## 3C-aluminium nitride
optB88-vdW results
bulk modulus: 189 GPa
observed: AlN (4-coordinated, P63mc): bulk modulus 194 GPa

## LiNaTe (P4/nmm)
PET-OMAD-S (machine-learned potential) results
bulk modulus: 24 GPa

## PbF2 (Fm-3m)
DFT-LDA results
bulk modulus: 88 GPa
observed: bulk modulus 60.17 GPa (fluorite, 298 K, adiabatic, from single-crystal elastic constants, resonance)

## CoCl2 (P-3m1)
rVV10 results
bulk modulus: 29 GPa
observed: CoCl2 (R-3m): bulk modulus 22.9 GPa